DFT results

[RPBE ΔSCF on r2SCAN+rVV10 geometries] clean Cu(111) surface, surface Cu atom (bonded to 9 Cu, and to Br of the adsorbate; level with the adsorbate-free surface's top heavy atom; one of 4 alike) beside intact adsorbed HfBr4, at a coverage of 1.14/nm² (remark: its lab check passed, but had no case like this): core-level Cu 2p3/2 binding energy (from the Fermi level, calibrated to one measured line) = 932.62 eV, core-level Cu 2p3/2 binding-energy shift (relative to the substrate's own line) = -0.19 eV